First-principles data

| Compound | Symmetry | System | Method | Remark | Result |
|---|---|---|---|---|---|
| amorphous indium gallium zinc oxide (In:Ga:Zn = 5:1:6 in atomic ratio) with interstitial hydrogen | - | 162-atom model no. 1, E_F = E_CBM, chemical potential from ½H2 | HSE06 | a learned potential made the glass; not checked against measurements | formation energy at the most stable site (charge +1) -1.26 eV; formation energy at the most stable site (charge -1, counting only the hydride at -1) 1.05 eV |
| Ru2Al3 | I4/mmm, no. 139 | random distribution of ruthenium vacancies, c = 3.0/100 per lattice site, or 8% relative to Ru sites only | r2SCAN on PBEsol geometries | - | density of states at the Fermi level 0.28 states/(eV atom) |
| pyridine adsorbed on a free monolayer of WS2 | - | coverage 0.72 per nm², intact | rev-vdW-DF2//r2SCAN+rVV10 | not checked against measurements | adsorption energy (negative if bound) -0.44 eV |
| Gd-doped m-ZrO2 (P21/c), 6.25 cat% Gd, with 1.56% compensating O vacancies | - | coherent with the (111) plane of the polar phase at +3% biaxial strain, in its own most stable orientation, one SQS supercell (Zr30Gd2O63) | r2SCAN+rVV10 | not checked against measurements | mean static permittivity (at fixed strain) 21.1; static permittivity normal to the film (at fixed strain, with its long axis at about 55° to the film's normal, its twofold axis at about 55° to the film's normal and the normal within its obtuse angle) 21.1; mean optical permittivity 4.92; lowest principal static permittivity (at fixed strain) 17.8; middle principal static permittivity (at fixed strain) 22.1; highest principal static permittivity (at fixed strain) 23.5 |
| CH3I adsorbed on Si-terminated Mo3Si(110) | - | - | optB88-vdW//rev-vdW-DF2 | the same calculation in rev-vdW-DF2 missed its lab check on binding energies | harmonic free energy of adsorption at 10 Pa (200 °C) 0.35 eV; harmonic free energy of adsorption at 10 Pa (300 °C) 0.58 eV; harmonic free energy of adsorption at 10 Pa (400 °C) 0.80 eV |
| Br transfer from adsorbed MoOBr4 to the Mo/Si-terminated tetragonal MoSi2(110) surface to give MoOBr3* and Br* | - | - | optB88-vdW//rev-vdW-DF2 | the same calculation in rev-vdW-DF2 missed its lab check; the barrier may be too low, as DFT didn't follow the whole path | activation barrier from the adsorbed reactant 0.36 eV; energy of the transition state relative to the gas-phase reactant -5.16 eV |
| dissociation of adsorbed CHNH2 into adsorbed CNH2 and H on Co(0001) | - | - | r2SCAN+rVV10//rev-vdW-DF2 | not checked against measurements | reaction energy (each species adsorbed separately) -0.46 eV |
| gas-phase ion-pair formation e⁻ + SiMe2(NCO) → SiMe2⁺ + NCO⁻ + e⁻ | - | - | ωB97M-V//ωB97X-D3(BJ) | not checked against measurements | thermochemical threshold energy at 0 K 8.20 eV |